{"formula": "FeCoNa2O4", "sg": "P-3m1, no. 164", "xc": "DFT (PBEsol)", "remark": "doubtful: it includes the strain energy of another functional's geometry", "heat of formation [eV per atom]": -1.5}
{"formula": "ordered InTe0.6S0.4", "sg": "I4/mmm, no. 139", "xc": "PET-OMAD-S (machine-learned potential)", "heat of formation [eV per atom]": -0.3}
{"formula": "NiCoFeMn", "sg": "P2/m, no. 10", "xc": "MACE-MPA-0 (machine-learned potential)", "heat of formation [eV per atom]": 0.0}
{"formula": "Ti2PbBaO6", "sg": "P4/mmm, no. 123", "xc": "r2SCAN meta-GGA", "heat of formation [eV per atom]": -3.0}
{"formula": "ordered ZnMo0.5W0.5O4", "sg": "I-4, no. 82", "xc": "DFT (PBE)", "heat of formation [eV per atom]": -1.8}
{"formula": "AlB3N2P2", "sg": "Cm, no. 8", "xc": "DFT (PBEsol)", "heat of formation [eV per atom]": -0.5}
{"formula": "FeMoPBi", "sg": "Pm, no. 6", "xc": "revPBE", "remark": "doubtful: it includes the strain energy of another functional's geometry", "heat of formation [eV per atom]": 0.1}
{"formula": "PtZrSi", "sg": "Pnma, no. 62", "xc": "DFT (PBEsol)", "heat of formation [eV per atom]": -1.2}
{"formula": "TaAlCa2O6", "sg": "P4/mmm, no. 123", "xc": "DFT (PBE)", "heat of formation [eV per atom]": -3.0}
{"formula": "HfSe2", "sg": "P63/mmc, no. 194", "xc": "optB88-vdW", "heat of formation [eV per atom]": -1.2}
{"formula": "Al6N5P", "sg": "P3m1", "xc": "SevenNet-0 (machine-learned potential)", "heat of formation [eV per atom]": -1.2}
{"formula": "Cd4PtAuLi2", "sg": "R3m, no. 160", "xc": "PET-OMAD-S (machine-learned potential)", "heat of formation [eV per atom]": -0.3}
{"formula": "LiSbTe2", "sg": "R-3m, no. 166", "xc": "DFT (PBEsol)", "heat of formation [eV per atom]": -0.4}
{"formula": "GaEuO3", "sg": "C2/m, no. 12", "xc": "r2SCAN meta-GGA", "remark": "doubtful: it includes the strain energy of another functional's geometry", "heat of formation [eV per atom]": -2.6}
{"formula": "Ta2N", "sg": "I41/amd", "lab value": "Ta2N (phase not stated): formation enthalpy -65 kcal/mol (298 K)", "xc": "PBE+rVV10L", "remark": "doubtful: it includes the strain energy of another functional's geometry", "heat of formation [eV per atom]": -0.9}
{"formula": "V2S5", "sg": "Pmmn, no. 59", "xc": "PET-OMat-S (machine-learned potential)", "heat of formation [eV per atom]": -0.5}
{"formula": "ordered GaP0.2Sb0.8", "sg": "R3m, no. 160", "xc": "PET-OMAD-S (machine-learned potential)", "heat of formation [eV per atom]": -0.1}
{"formula": "RePb2LiO6", "sg": "Fm-3m, no. 225", "xc": "SevenNet-l3i5 (machine-learned potential)", "heat of formation [eV per atom]": -1.5}
{"formula": "Mg3Sn", "sg": "Pm-3m", "xc": "r2SCAN meta-GGA", "heat of formation [eV per atom]": -0.1}
{"formula": "Ga5AlN5P", "sg": "Cm", "xc": "DFT (PBEsol)", "heat of formation [eV per atom]": -0.7}
{"formula": "CuAuMg6", "sg": "P4/mmm, no. 123", "xc": "PET-OMat-S (machine-learned potential)", "heat of formation [eV per atom]": -0.2}
{"formula": "Ti2V2Si3Pd", "sg": "Pm, no. 6", "xc": "DFT (PBE)", "heat of formation [eV per atom]": -0.5}
{"formula": "Sn3WSe3Te5", "sg": "P3m1, no. 156", "xc": "rev-vdW-DF2", "heat of formation [eV per atom]": 0.0}
{"formula": "Sn7Ge3Si2", "sg": "P3m1, no. 156", "xc": "DFT (PBE)", "heat of formation [eV per atom]": 0.1}